First-principles data

DFT-PBEsol run on Sc2Zn3Al (P63/mmc), neutral Zn vacancy, 36-atom cell finished: density of states within about 0.4 eV of the Fermi level = 0.808 states/eV per atom
r²SCAN+SOC run on trigonal Hf₃Ti₃Ge₂Si (P31m, #157), neutral antisite Hf on the Ti sublattice, 27 atoms/cell finished: density of states within about 0.4 eV of the Fermi level = 0.553 states/eV per atom
r²SCAN+SOC run on orthorhombic Pd₄Sn (Fdd2, #43) finished: density of states within about 0.4 eV of the Fermi level = 0.547 states/eV per atom
DFT-HSE06 run on trigonal Ta₃Cr₈Ga (P3m1, #156), neutral vacancy on the Cr sublattice (site 1 of 4), 36 atoms/cell finished: density of states within about 0.4 eV of the Fermi level = 0.503 states/eV per atom
DFT-r2SCAN run on tetragonal Sc₅Se₄ (I4/m, #87) finished: density of states within about 0.4 eV of the Fermi level = 0.807 states/eV per atom
SCAN run on B2 cobalt aluminide, Li substitutional on Co, site fraction 1/16 finished: density of states within about 0.4 eV of the Fermi level = 0.373 states/eV per atom
DFT-r2SCAN run on SrPd3P (Pm) finished: density of states within about 0.4 eV of the Fermi level = 0.369 states/eV per atom
r²SCAN+rVV10 run on IrB (P63/mmc) finished: density of states within about 0.4 eV of the Fermi level = 0.138 states/eV per atom
DFT-HSE06 run on orthorhombic Ca₂MgZn₄Al₃ (C222, #21), Si substitutional on Al (5-fold site), site fraction 1/9 finished: density of states within about 0.4 eV of the Fermi level = 0.336 states/eV per atom
DFT-HSE06 run on tetragonal TaNb₁₄Mo (P4/mmm, #123), neutral vacancy on the Nb sublattice (site 5 of 5), 32 atoms/cell finished: density of states within about 0.4 eV of the Fermi level = 0.997 states/eV per atom
DFT-HSE06 run on orthorhombic MgScPt₄Si₂ (Amm2, #38), Cu substitutional on Pt (site 2 of 2), site fraction 1/12 finished: density of states within about 0.4 eV of the Fermi level = 0.217 states/eV per atom
DFT-r2SCAN run on 9M-barium iridate, Sn substitutional on Ir (site 2 of 4), site fraction 1/6 finished: density of states within about 0.4 eV of the Fermi level = 0.326 states/eV per atom, spin polarisation near the Fermi level = -38.49 %, net spin moment of the cell = 2.999 μB, largest spin moment on one atom = 0.435 μB
DFT-HSE06 run on Cr3Si (Pm-3n), Mg substituting for Si, 1 in 8 finished: density of states within about 0.4 eV of the Fermi level = 0.495 states/eV per atom
DFT-HSE06 run on monoclinic Pd₂Ag₅ (C2/m, #12) finished: density of states within about 0.4 eV of the Fermi level = 0.220 states/eV per atom
r²SCAN+SOC run on tetragonal Mg₂Sc₂Au₂AgZn (P4̄m2, #115) finished: density of states within about 0.4 eV of the Fermi level = 0.487 states/eV per atom
SCAN+rVV10 run on Ba2MgGa7 (P-4m2), Sn substituting for Mg, 1 in 4 finished: density of states within about 0.4 eV of the Fermi level = 0.283 states/eV per atom